Calculated properties

| crystal | space group | case | theory | remark | result |
|---|---|---|---|---|---|
| single H-for-Mo substitution 2.3 Å deep in the Mo/Si-terminated (110) slab of tetragonal MoSi2 | - | H off-centre in the vacancy, vacancy formation energy included | r2SCAN+rVV10 on rescaled rev-vdW-DF2 geometries | the same calculation in rev-vdW-DF2 missed its lab check on pure metals | defect formation energy of substitutional H at Mo site, referenced to gaseous ½ H2 and elemental solid Mo 4.26 eV; seg. energy (ref. like site at depth 4.6 Å, negative favors this site) -0.35 eV |
| 4H-carborundum | - | pair made of gallium at the silicon position and antisite silicon on the carbon sublattice, 4H polytype, charge 0, spin 1/2, on the hexagonal site of Si and the quasi-cubic site of C, about Cs symmetry, nucleus: C with 4 Si at 1.87 to 1.90 Å, 3.11 Å from the atom with the most spin, mean of 2 alike | PBEsol on HSE06 geometries | a mean over unlike nuclei or directions | carbon-13 contact hyperfine coupling 7.08 MHz; ¹³C anisotropic hyperfine parameter b (A∥ = a + 2b) 5.34 MHz; Voronoi spin population of the atom 0.050 electrons |
| clean (111) surface of copper | - | Sn atom (bonded to 4 O, and to Cu of the surface) of intact adsorbed Sn(OMe)4, surface coverage 1.14 nm⁻² | r2SCAN ΔSCF on r2SCAN+rVV10 geometries | its lab check passed, but had no case like this; partly dissociated, with a bond stretched by over 18%; its calibration, in a metal, may not carry over | Sn 3d5/2 core-level binding energy (CLBE, Fermi-level reference, aligned to one measured peak) 485.48 eV |
| diamond cubic elemental silicon | Fd-3m, no. 227 | pair made of a substitutional carbon atom and an interstitial chlorine atom, total magnetization (μB): 1 for q = 0, 0 for q = -1, metastable minimum for q = -1 | HSE06 | one charge would lose its carrier to a band; such values missed their lab check | emission bandwidth at 0 K for hole capture by a center of charge -1 0.16 eV |
| rock-salt AlN doped with 4.17 at.% Sb (cation basis) | - | σ = 0, single SQS configuration, Al46Sb2N48 | LDA | not checked against measurements | lattice constant a 4.068 Å |
| •Si≡O3 defect near the interface of SiO2 on Si-strained Si0.75Ge0.25(001) | - | 3.6 Å into the amorphous SiO2 from interface 2, total charge 0, reaction: Si-H + H2S → Si-SH + H2 | r2SCAN | one path at one site in one model; the products have a lower arrangement; not checked against measurements | energy of the final configuration relative to an isolated uncharged passivated centre and one H2S molecule in vacuum -0.17 eV |
| GaP (F-43m) with a substitutional zinc concentration of 1.5×10²¹ cm⁻³ (6.25% of the gallium sublattice) | - | periodic dopants in the neutral charge state, lattice vectors of the r2SCAN-relaxed undoped host, spin-orbit effects omitted | HSE06 on r2SCAN geometries | this method missed its lab check | calculated change in Eg with doping (host-like valence edge to host-like conduction edge) -0.046 eV |
| clean (0001) surface of cobalt | - | Cl atom (in Cl4Ta; bonded to Ta, and to Co of the surface; one of 2 alike) of the adsorbed product of the step TaCl5 → TaCl4* + Cl*, surface coverage 1.19 nm⁻² | r2SCAN+rVV10 | the product may have lower forms | chlorine–tantalum bond length 2.38 Å; adsorbate–substrate bond distance d(Cl–Co) 2.54 Å; height relative to the topmost heavy atom of the surface before adsorption 2.6 Å |
| reaction Ni(EtCp)2* → Ni(EtCp)* + (EtCp)* on Al-terminated NiAl(100) | - | - | harmonic transition-state theory on rev-vdW-DF2 | this method missed its lab check on barriers; DFT didn't follow the whole path | log10 k_fwd (s⁻¹) at 200 °C 10.3; log10 k_fwd (s⁻¹) at 300 °C 10.8; log10 k_fwd (s⁻¹) at 400 °C 11.1; log10 kb (s⁻¹ per site, unit coverages) at 300 °C -20.8; log10 of the reactive sticking probability at 300 °C 0.0 |
| hydroxylated (101) surface of α-cristobalite SiO2, 4.9 OH nm⁻², all single silanols | - | reaction O-Sb(OEt)2* + H → O-Sb(OEt)* + EtOH (ligand's removal by a hydrogen atom; following O-H* + Sb(OEt)3 → O-Sb(OEt)2* + EtOH; the grafted Sb is bonded to one O of the surface), lateral cell area of 1.63 nm² | ωB97M-V//r2SCAN+rVV10 with a CCSD(T) cluster correction | not checked against measurements; a lower path may exist | forward reaction barrier from the adsorbed state 0.71 eV; transition-state energy relative to the separated reactants 0.71 eV; reverse barrier from the adsorbed products 2.28 eV; Ea,overall incl. desorption (largest energy increase from any state to a later one) 0.82 eV |
| bare monoclinic ZrO2(-111) | - | C atom (bonded to 3 H and C) of intact adsorbed BuSH, coverage 0.75 per nm² | r2SCAN on r2SCAN+rVV10 geometries | at best metastable, as a reacted form is lower | ground-state q_Bader(C) -0.02 e; Q_Bader of C (final state, incl. core-hole charge) -1.09 e; screening electrons gained by the adsorbate with the core hole (Bader count, which overstates charge transfer) 0.08 |
| YCl3 + SiH2Cl2 → Y(SiHCl2)Cl2 + HCl (silylation, gas phase) | - | - | collision-limit rate theory on ωB97M-V//ωB97X-D3(BJ) | not checked against measurements; no saddle was found, and the real rate may be far lower; a species has a lower isomer; an atom bridges the metal and another atom in the product | log10 per-collision reaction probability (upper bound, 100 °C, high-pressure limit) -21.8; log10 per-collision reaction probability (upper bound, 200 °C, high-pressure limit) -17.3; log10 per-collision reaction probability (upper bound, 300 °C, high-pressure limit) -14.3; log10 per-collision reaction probability (upper bound, 400 °C, high-pressure limit) -12.2 |
| gas-phase reaction SnCpMe3 → SnMe3 + Cp | - | - | a collision-limit estimate on ωB97M(2)//PBE0-D3(BJ) | not checked against measurements | upper bound on log10(k∞/s⁻¹) at 400 °C 0.1 |
| amorphous GaZnO_x (Ga/Zn = 2/1) | - | Zn atom (bonded to 3 O and 1 H; to 4 O without the defect; 1.97 Å from the defect) at an O vacancy holding two H (charge 0; as two H on metals; the missing O was bonded to 2 Ga and 1 Zn; nearest metals Ga at 2.0 Å, Zn at 2.0 Å, Ga at 2.3 Å, Ga at 3.2 Å and Ga at 3.2 Å) | r2SCAN | not checked against measurements; a learned potential made the glass; with the core hole its sign may differ | Zn 1s XPS binding energy shift (initial-state approximation) referenced to the mean of all Zn sites in the defect-free film 0.43 eV; initial-state Zn 1s core-level binding energy shift relative to the same atom in the defect-free structure 1.30 eV |
| +1.5% biaxially strained clean GaN(10-10) | - | reaction NH3(g) → NH2* + H* (dissociative adsorption; NH2 goes to the Ga atom and H to the N atom) at two bonded surface atoms (bare Ga and bare N), lateral cell area of 1.35 nm² | ωB97M-V//r2SCAN+rVV10 | not checked against measurements | adsorption energy prior to reaction, negative for binding -1.57 eV; energy of reaction, from isolated reactants to product -2.00 eV |
| TiN(001)/a-HfO2/a-SiO2/TiN(001) with 1.7 nm⁻² of excess O | - | added O atom (bonded to 5 Ti at 2.08 to 2.24 Å; in the electrode's outer plane against the amorphous HfO2) at O on N's site (in the electrode's outer plane against the amorphous HfO2) in a stack | LAK ΔSCF on r2SCAN geometries | atoms' shifts narrowly missed their lab check; one small model of the interface; the stack has a lower, rebuilt form; the shift's zero is unsure by a few tenths of an eV | ΔEB(O 1s) relative to the mean EB 3 to 5.5 Å from the metal in amorphous HfO2 without the defect -0.63 eV |
| α-SnO | P4/nmm | F on O's site next to interstitial H, charge 0, C2 but nearly C2v symmetry, local vibrational mode: the 2nd highest of 3 | PBEsol at r2SCAN's lattice | - | ν_harm 707 cm-1 |
| bare wurtzite ZnO(10-10) | - | reaction SiH3(NiPr2) → SiH3* + NiPr2* (dissociative adsorption), 1.34 nm² cell | HSE06-D3(BJ)//r2SCAN+rVV10 | not checked against measurements; charge probably enters the slab's conduction band, so it's sensitive to the k-mesh and method | reaction energy for the lowest-energy site found, from separated reactants to product -1.00 eV |
| zinc blende ZnS | - | stress-free | r2SCAN+rVV10 | - | lattice constant a 5.369 Å |
| monoclinic gallium sesquioxide | - | pair made of beryllium at the gallium position and magnesium at the gallium position, charge -1, spin 1/2, on the Ga site with 4 O at a mean 1.84 Å and the Ga site with 6 O at a mean 2.00 Å, about C1 symmetry, nucleus: O with 1 Be at 1.66 Å and 2 Ga at 1.93 Å, 2.63 Å from the atom with the most spin | HSE06 | - | integrated p spin density inside the atomic PAW sphere 0.040 electrons |
| outward N diffusion at IrSi(011) (Si-terminated) | - | b < a < c setting, least strongly bound atom of a 5.1 nm⁻² N adlayer (4/cell), the rest staying adsorbed, lowest-energy site 2.15–4.3 Å deep → lowest-energy site ≤ 2.15 Å deep | BEEF-vdW on rescaled rev-vdW-DF2 geometries | not checked against measurements; the layer reconstructs the surface, and other reconstructions may be lower; a whole plane shifted sideways, so it may depend on the slab's size | energy barrier for the entire pathway, neglecting zero-point vibrational energy 1.84 eV |
| a-In–Ga–Zn–O with cation ratio In:Ga:Zn = 5:1:6 | - | metal atom (of those within 4 Å) whose 1s level changes most at an O vacancy (charge +2) | LAK ΔSCF on r2SCAN geometries | not checked against measurements; a learned potential made the glass; some sites include a lasting rearrangement of the glass | Zn 2p ΔBE spread (1σ over the 14 selected sites that are Zn) 0.37 eV |
| HfS2 (P-3m1) with 11.1% of the Hf sites occupied by V (1.7×10²¹ cm⁻³) | - | bulk layered material, ordered neutral dopants, lattice constants fixed at pristine r2SCAN+rVV10 values, SOC neglected | TASK on r2SCAN+rVV10 geometries | not checked against measurements | magnetic moment per dopant atom 1 Bohr magnetons; site-projected magnetic moment of V 1.38 Bohr magnetons; magnetic moment on the atoms neighboring V -0.30 Bohr magnetons |
| NH2/NH-terminated β-Si3N4(0001) (6.0 and 6.0 nm⁻², respectively) | - | etch step (*N)2SiF2 + HF(g) + H2O(g) → (*N)SiF3 + *NH + H2O(g) (HF breaking the Si-N back bond, with H2O as the proton's relay; once the site has reacted with 1 HF; the site also has a dative bond to *NH2), A = 1.50 nm² per surface cell | r2SCAN+rVV10 | not checked against measurements | reaction energy from the separated reactants to the separated products -0.74 eV; energy of reaction from the isolated reactants to the adsorbed products, without desorption -1.19 eV |
| AlH(CH3)2* → Al(CH3)2* + H* on Al-terminated Al3Ti(110) with 17.1 Al/nm² preadsorbed | - | lateral cell area: 1.4 nm² | optB88-vdW//rev-vdW-DF2 | this method puts whole depositions too far uphill | reaction energy for separately adsorbed reactants and products 0.31 eV |
| aqueous Si(OH)2F-OSiH3 + H3PO4 reaction (Si–O cleavage, SiO2 cluster model) | - | plus 6 explicit H2O, etchant conc. 1 M, proceeding associatively on a path other than the lowest found | PBE0-D3(BJ)/SMD//B3LYP-D4 | this method missed its lab check | overall free-energy barrier ΔG‡ (25 °C, largest climb from the reactants or any earlier minimum) 64.9 kJ/mol |
| Hf0.5Zr0.5O2 (polar orthorhombic Pca2₁) doped with Sr on 3.12% of the cation sublattice and charge-balanced by vacancies on 1.56% of O sites | - | in-plane lattice fixed to the polar phase's (001) plane at +2% biaxial strain, most stable orientation of this phase, one Zr16Hf15SrO63 special quasirandom structure | PBEsol | not checked against measurements | shortest axis of the pseudocubic unit cell 4.983 Å; middle pseudocubic lattice parameter 5.141 Å; max(apc, bpc, cpc) 5.358 Å |
| antipolar orthorhombic (Pbca) Hf0.5Zr0.5O2 with Sn on 6.25% of the cation sites | - | clamped to the polar phase's (111) plane at +2% biaxial strain, in its own lowest orientation, one quasi-random Hf15Zr15Sn2O64 cell | r2SCAN+rVV10 | - | volume/cation 34.12 Å3; in-plane film stress, averaged over the two in-plane directions (tensile > 0) 8.5 GPa |
| Ge(100)-(2×1), with one OH and one H on each dimer, and every OH on the same side of the row | - | N atom (in C8H25HfN4; bonded to 2 C and Hf, and to Ge of the surface) of reacted Hf(NMe2)4 (turned into C8H26HfN4O (with H2O from the slab, on Ge and O)), coverage 0.78 per nm² | r2SCAN+rVV10 | other products may be lower | nitrogen–carbon bond length 1.48 Å; nitrogen–hafnium bond length 2.45 Å; adsorbate–substrate bond distance d(N–Ge) 1.95 Å; height relative to the topmost heavy atom of the surface before adsorption 0.2 Å |
| amorphous InZnO_x (In/Zn = 1/2) | - | O atom (neighbours Zn at 1.93 Å (which has 4 O), Zn at 1.96 Å (4 O), In at 2.22 Å (6 O), In at 2.32 Å (5 O)), defect-free quenched configuration #1, spectral broadening 1 eV, measured ZnO peak used as the energy calibration standard | r2SCAN with half a core hole | such values missed their lab check; a learned potential made the glass | X-ray absorption onset E_onset at the O K edge (0.25 Mb criterion) 531.57 eV; center of gravity of the O K-edge absorption from 528 to 548 eV 538.61 eV; energy of the 1st of 4 peaks in the oxygen K-edge X-ray absorption spectrum 534.1 eV; O K-edge absorption peak energy (2nd of 4 peaks) 536.3 eV; position of the 3rd of 4 oxygen K-edge X-ray absorption peaks 539.6 eV; O K-edge XAS peak position (4th of 4 peaks) 546.3 eV |
| CHCCHCHO adsorbed on Pt(111) | - | - | r2SCAN+rVV10//rev-vdW-DF2 | the same calculation in rev-vdW-DF2 missed its lab check | energy of formation from CH4(g), H2O(g) and H2(g) 5.14 eV |
| 3C polytype of SiC (F-43m) in which oxygen substitutes for 1.56% of the silicon atoms (7.6×10²⁰ dopants per cm³) | - | periodic doping, neutral dopants in a C2v configuration, cell held at the pristine r2SCAN size and shape, no spin-orbit interaction | LAK on r2SCAN geometries | not checked against measurements; other states lie between the host-like edges | calculated change in Eg with doping (host-like valence edge to host-like conduction edge) 0.071 eV |